First-principles data

PBE+D3 run on MgZn3S2Se2 (P3m1), -2.25% [0001] uniaxial strain finished: lowest zone-centre optic mode frequency (negative when imaginary) = 40.07 cm-1
PET-MAD-S 1.6 (machine-learned potential) run on KSbSe2 (P2/c), -1.5% (100) biaxial strain finished: lowest zone-centre optic mode frequency (negative when imaginary) = 24.40 cm-1
PBE run on ordered Al0.5In0.5Cu (P2/m) finished: lowest zone-centre optic mode frequency (negative when imaginary) = 23.29 cm-1
PET-MAD-S 1.6 (machine-learned potential) run on Y3GeF5 (P-62m) finished: lowest zone-centre optic mode frequency (negative when imaginary) = 83.83 cm-1
PBEsol run on TlGaS2, ultrathin sheet finished: lowest zone-centre optic mode frequency (negative when imaginary) = 46.64 cm-1
PBE run on Tl2CdGeTe4 (I-42m), +1% [001] uniaxial strain finished: lowest zone-centre optic mode frequency (negative when imaginary) = 20.32 cm-1
MACE-MPA-0 (machine-learned potential) run on SnCdZn2O4 (Pm) finished: lowest zone-centre optic mode frequency (negative when imaginary) = 57.53 cm-1
MACE-MPA-0+D3(BJ) (machine-learned potential) run on ordered In0.5Al0.5Bi (F-43m) finished: lowest zone-centre optic mode frequency (negative when imaginary) = 21.68 cm-1
PET-OMat-S (machine-learned potential) run on LaCd2Ge2 (P-3m1) finished: lowest zone-centre optic mode frequency (negative when imaginary) = 56.39 cm-1
PBEsol run on LaBiAl2O6 (Fm-3m) finished: lowest zone-centre optic mode frequency (negative when imaginary) = -194.5 cm-1
r2SCAN run on zincblende MnN (F-43m), biaxially strained by +2% in the (110) plane, cell otherwise fixed finished: lowest zone-centre optic mode frequency (negative when imaginary) = 488.2 cm-1
PET-OMat-S (machine-learned potential) run on La2FeNiGa4 (Amm2) finished: lowest zone-centre optic mode frequency (negative when imaginary) = 59.92 cm-1